r2SCAN predicts that ordered Zn0.25Cd0.75P2 [P1, #1] has a mean electron effective mass of 0.48 m_e.

LDA predicts that Li2 Na2 P2 Sr1 [R-3m, #166] has a volume of 20 Å³/atom.